[hybrid DFT (HSE06)] NiVO4 (No. 15): calculated least direct gap = 2.04 eV
[r2SCAN+rVV10] NaAg4F5 (No. 87): density = 6.83 g/cm³, energy above competing phases = 8 meV/atom, cohesive energy = 3.35 eV/atom
[DFT (r2SCAN)] BaY2F8 (No. 23), (013) face: surface energy = 0.44 J/m2
[DFT (r2SCAN)] RuO2 (No. 136): density = 7.03 g/cm³, energy above competing phases = -208 meV/atom, cohesive energy = 5.19 eV/atom, states at Fermi level = 0.38 per eV per atom; vs measured: density = 6.97 g/cm³ (tetragonal, relative density), cohesive energy = 5.02 eV per atom (heats of formation)